Simulation summary

| Compound | Space group | Case | Functional | Remark | Calculated band gap [eV] |
|---|---|---|---|---|---|
| Ga4Tl4SSe7 | P3m1, #156 | at 2 GPa | HSE06@PBE | doubtful: the step to a band edge, which was taken from another method's bands, may not hold here | 0.00 |
| HgRb2F4 | I4/mmm, #139 | at 2 GPa | PBE+D4 | - | 1.75 |
| Au2MgSiO4 | P-3m1, #164 | - | r2SCAN | - | 0.00 |
| PbSi5C5Sn | P3m1, #156 | - | r2SCAN+rVV10 | - | 0.00 |
| Mo2SSe2Te | P3m1, #156 | +6.75% shear strain between [11-20] and [0001] | MS2 | - | 0.40 |
| RbCsGe2Cl6 | Pm, #6 | +1.6% uniaxial strain along [100] | PBEsol | - | 3.61 |
| Hf2CaPbO6 | P4/mmm, #123 | - | HSE06@PBE | - | 4.47 |
| V3In3N8 | P-6, #174 | - | PBE | - | 0.17 |